Calculated properties

According to HISS, substitutional N on an O site near the amorphous HfO2/amorphous In2O3 interface (5.5 Å into the amorphous In2O3 from interface 1) (remark: one site in one model; one charge is only metastable; the glass itself may hold the carrier; includes a wider rearrangement of the stack; an unsure charge correction; the same calculation in HSE06 missed its lab check) has a (+5/+4) charge transition level above the a-In2O3 VBM of 3.61 eV.